DFT results

compound	space group	case	theory	result
triclinic Al2Te5	No. 2	-	r²SCAN0	calculated VBM–CBM gap 2.26 eV
Fe5Zn	Cmmm	(010) surface, 11.8 Å film	PBEsol	near-Fermi-level density of states (DOS, window half-width ≈ 0.2 eV) 1.011 states/eV per atom; spin polarization near the Fermi level -22.78 %; largest on-site spin moment 2.589 Bohr magnetons